Simulation summary

PBE run on Cu2SrO2 in I41/amd finished: formation enthalpy = -1.35 eV per atom
PBE run on Ba2Co2OS2F2 in I4/mmm finished: average DOS within approximately ±0.2 eV of the Fermi level = 0.457 states/eV per atom, spin polarization near E_F = -37.29 %, highest spin magnetic moment among all atomic sites = 2.260 μ_B
MACE-MPA-0 (machine-learned potential) run on Ba2PSbO6 in Fm-3m finished: B_0 = 129 GPa
PBEsol run on TaMoCo3Ni3 in Pm, biaxial ε_∥ = -2.25%, (001) plane (remark: doubtful) finished: average DOS within approximately ±0.2 eV of the Fermi level = 0.662 states/eV per atom